Computed values

[B3LYP-D4/C-PCM with 12 explicit outer waters] [Ti(C10H12N2O8)(H2O)] in water, pentagonal bipyramidal, singlet, ligand bound by 2 amine N and 4 carboxyl O; ligand, in any protonation state: ethylenediaminetetraacetate: mean bond length from Ti to the ligand's carboxyl O = 1.970 Å, mean bond length from Ti to the ligand's amine N = 2.354 Å, mean bond length from Ti to water = 2.010 Å, number of hydrogen bonds donated to the outer waters = 2, number of hydrogen bonds accepted from the outer waters = 6
[B3LYP-D4/C-PCM with 12 explicit outer waters] [Ti(C4H5O4)(OH)3(H2O)] in water, octahedral, singlet, ligand bound by 2 carboxyl O, protonated at carboxyl O; ligand, in any protonation state: succinate: mean bond length from Ti to the ligand's carboxyl O = 2.204 Å, mean bond length from Ti to hydroxide = 1.827 Å, mean bond length from Ti to water = 2.187 Å, number of hydrogen bonds donated to the outer waters = 6, number of hydrogen bonds accepted from the outer waters = 8